Computed values

Compound & System & Functional & Remark & B–C distance for the scissile bond (attacked to departing atom) [Å] & B–H distance (attacked atom to the molecule's attacking atom) [Å] & H(attacking)–H(transferred) distance [Å] & Distance d(C–H) between the leaving and transferred atoms [Å] \\
\hline
a-SiBCN containing 8 at.% H (Si₂₈B₂₄N₅₄C₈H₁₀ cell) & reaction B-C + H2 → B-H + H-C of one molecule with one B-C bond, at one 1.72 Å bond picked for a low transition state, with the attacked B bonded to 1 N and 2 C, and the leaving C to 4 B at angles of 87°, 109° and 119° to the bond, in the product & r²SCAN+rVV10 & the glass is a bond-switching model & 2.85 & 1.19 & 2.09 & 1.11 \\